Calculated properties

According to ωB97M-V//ωB97X-D3(BJ), the SiH3N(CH2)(CH3) + H2 abstraction channel of the gas-phase H + SiH3N(CH3)2 reaction (remark: this method missed its lab check on activation energies) has an enthalpy barrier at 298 K with respect to the free reactants on the doublet potential energy surface of 14.3 kJ/mol.
According to harmonic transition-state theory on r²SCAN+rVV10//rev-vdW-DF2, the reaction Al(CH3)2Cl* + TiBr4* → Al(CH3)2BrCl* + TiBr3* on Al-terminated Al3Ti(110) (remark: the same calculation in rev-vdW-DF2 missed its lab check on barriers; may include the slab's own magnetism; the program warned about an electronic state; only an estimate, as no saddle converged) has a log₁₀(k_−1/s⁻¹), reverse step, per site with θ = 1 for each reacting adsorbate, T = 300 °C of 7.8.
According to RPBE//rev-vdW-DF2, the reaction cyclo[C(CH(CH3)2)CHCH2C(CH3)CHCH]* → cymene* + H* on Ru(10-11) (cymene: p-cymene) (remark: not checked against measurements) has a reaction energy with each species adsorbed separately of -0.75 eV.
According to HSE06 on r²SCAN+rVV10 geometries, wurtzite ZnO containing 66.7 at.% magnesium relative to total cations ((0001) epitaxial film, biaxial strain of +1%, alloy modelled by one Mg32Zn16O48 SQS, spatially uniform P reversal passing through hexagonal BN-like layers) (remark: not checked against measurements) has a switching barrier Eb of 113.2 meV per formula unit.
At the transition-state theory on HSE06-D3(BJ)//r²SCAN+rVV10 level, the reaction [C4H12NSi]H* + MoCl5 → [C4H12NSi]MoCl4* + HCl at a full inhibitor layer of bis(dimethylamino)dimethylsilane (bound by SiMe2(NMe2)2 + 2 H* → SiC4H13N* + C2H7N; 2.0 per nm²) on model native oxide of W: a-WO3, 4.1 OH nm⁻² (at a gas pressure of 10 Pa, in a 1.46 nm² simulation cell) (remark: not checked against measurements; one patch of a glass that a learned potential made; other bonds change too; the reference layer relaxed to a lower form; with estimated vibrations) shows an Arrhenius Ea of the reaction from the adsorbed state at 400 °C of 0.25 eV, a log10(k/s⁻¹) from the adsorbed state at 400 °C of 10.8 and a base-10 logarithm of the reactive sticking coefficient, 400 °C of -0.8.
According to PBEsol, the coincidence interface of Al3Sc(111) with Ti(0001) (1:4 interface supercell, azimuthal rotation 0°, misfit strain of -1.6% and -1.6% taken up by Ti) (remark: not checked against measurements; an idealized interface) has a W_sep, cleavage plane in Al3Sc behind its interfacial layer of 2.74 J/m^2.
According to r²SCAN+rVV10, HfO2:Te (Pca2₁, Te on 3.12% of cation sites) (zero stress, single Hf31TeO64 SQS, single domain, axis 1 ∥ long axis, axis 3 ∥ P (fluorite reference)) has a clamped-ion piezoelectric constant e33 of 0.63 C/m², an e33 (internal-strain contribution) of -1.86 C/m² and a frozen-ion elastic constant C33 of 449 GPa.
According to B3LYP-D4/C-PCM, the cleavage of the Si–O bond in the borosilicate glass model cluster SiF3-OB(OH)2 by aqueous HF (3 added explicit waters, c(etchant) = 1 mol/L, along the associative path) (remark: this method missed its lab check) has a ΔG(lower → upper point) at T = 25 °C using the barrier-determining pair from ωB97M-V of 23.7 kJ/mol.